According to MACE-MPA-0 (machine-learned potential), a free-standing 2D crystal of TaO2 (tantalum dioxide) has a mean in-plane Young's modulus of the sheet of 204.7 N/m. According to PET-OMAD-S+D3(BJ) (machine-learned potential), a free-standing 2D crystal of PtS2 (platinum disulfide) has a mean in-plane Young's modulus of the sheet of 64.03 N/m. According to optB88-vdW, a sheet of SnO2 has a mean in-plane Young's modulus of the sheet of 109.6 N/m. At the SevenNet-0 (machine-learned potential) level, a free-standing 2D crystal of InCl (indium(I) chloride) shows a mean in-plane Young's modulus of the sheet of 9.37 N/m. At the optB88-vdW level, a free-standing 2D crystal of PbS (lead(II) sulfide) shows a mean in-plane Young's modulus of the sheet of 49.62 N/m. At the GFN1-xTB (tight binding) level, a sheet of AgBr shows a mean in-plane Young's modulus of the sheet of 13.81 N/m. At the PBEsol+D3(BJ) level, a sheet of BN shows a mean in-plane Young's modulus of the sheet of 277.7 N/m. According to PBE, a free-standing 2D crystal of GaS (gallium(II) sulfide) has a mean in-plane Young's modulus of the sheet of 78.15 N/m. At the PBEsol level, a free-standing 2D crystal of MoSeTe shows a mean in-plane Young's modulus of the sheet of 100.9 N/m. According to LDA, a sheet of ZnO has a mean in-plane Young's modulus of the sheet of 60.14 N/m. At the r2SCAN level, a free-standing 2D crystal of C (carbon) shows a mean in-plane Young's modulus of the sheet of 358.7 N/m. According to PET-MAD-S 1.6 (machine-learned potential), a free-standing 2D crystal of Sn2SSe (remark: doubtful: it relaxed to a cell whose proportions differ from the given one's by over 8%) has a mean in-plane Young's modulus of the sheet of 20.21 N/m. According to PBE, a free-standing 2D crystal of SnBiSbSe4 has a mean in-plane Young's modulus of the sheet of 80.98 N/m. According to rev-vdW-DF2, a free-standing 2D crystal of HfSSe has a mean in-plane Young's modulus of the sheet of 76.54 N/m. At the PET-MAD-S 1.6 (machine-learned potential) level, a free-standing 2D crystal of InGaSe2 shows a mean in-plane Young's modulus of the sheet of 60.10 N/m. At the PBEsol+D3 level, a free-standing 2D crystal of Bi2Te3 (bismuth telluride) shows a mean in-plane Young's modulus of the sheet of 61.07 N/m. According to PET-OMAD-S (machine-learned potential), a free-standing 2D crystal of GeSc2S4 has a mean in-plane Young's modulus of the sheet of 117.8 N/m. At the PBE level, a free-standing 2D crystal of Cs2Se (cesium selenide) shows a mean in-plane Young's modulus of the sheet of 8.19 N/m. At the PET-OMAD-S (machine-learned potential) level, a free-standing 2D crystal of SnSe (tin monoselenide) shows a mean in-plane Young's modulus of the sheet of 38.43 N/m. At the PBE+D4 level, a free-standing 2D crystal of BiSbSeTe2 shows a mean in-plane Young's modulus of the sheet of 57.67 N/m. According to PBE, a free-standing 2D crystal of SnSSe has a mean in-plane Young's modulus of the sheet of 60.40 N/m. According to revPBE+D3, a sheet of CdBi2Se4 has a mean in-plane Young's modulus of the sheet of 85.54 N/m. At the r2SCAN level, a free-standing 2D crystal of Sb (antimony) (remark: doubtful: it relaxed to a cell whose proportions differ from the given one's by over 8%) shows a mean in-plane Young's modulus of the sheet of 25.43 N/m and a highest zone-centre vibration of the computed cell of 176.2 cm⁻¹. According to SevenNet-0 (machine-learned potential), a sheet of AsTaSe4 (remark: doubtful) has a mean in-plane Young's modulus of the sheet of 25.56 N/m. According to PET-OMat-S (machine-learned potential), a sheet of WMoTe4 has a mean in-plane Young's modulus of the sheet of 76.50 N/m. According to rev-vdW-DF2, a free-standing 2D crystal of WTe2 (tungsten ditelluride) has a mean in-plane Young's modulus of the sheet of 88.43 N/m. According to PBEsol, a free-standing 2D crystal of W2Se3S has a mean in-plane Young's modulus of the sheet of 131.3 N/m. According to PET-OMat-S (machine-learned potential), a free-standing 2D crystal of AgGaSSe has a mean in-plane Young's modulus of the sheet of 24.32 N/m. According to PET-MAD-S 1.6 (machine-learned potential), a free-standing 2D crystal of Bi2S3 (bismuth(III) sulfide) has a mean in-plane Young's modulus of the sheet of 57.81 N/m. At the PBE level, a sheet of Ga3P2N shows a mean in-plane Young's modulus of the sheet of 74.14 N/m. According to LDA, a free-standing 2D crystal of WO2 (tungsten dioxide) has a mean in-plane Young's modulus of the sheet of 253.3 N/m. According to PET-OMat-S (machine-learned potential), a free-standing 2D crystal of Bi (bismuth) has a mean in-plane Young's modulus of the sheet of 22.00 N/m.